{"compound": "a single Co adatom on Cu(111) with In in a quarter of its top layer", "method": "RPBE", "remark": "not checked against measurements; the added element's arrangement is assumed", "activation energy for adatom hopping along the easiest direction [eV]": 0.491, "exchange-mechanism migration barrier of the adatom at the surface [eV]": 0.680}
{"compound": "isolated Ru adatom on Mo(110) with 25% Cu in the top layer", "method": "GGA-PBEsol", "remark": "not checked against measurements; the added element's arrangement is assumed", "activation energy for adatom hopping along the easiest direction [eV]": 1.001, "exchange-mechanism migration barrier of the adatom at the surface [eV]": 0.939}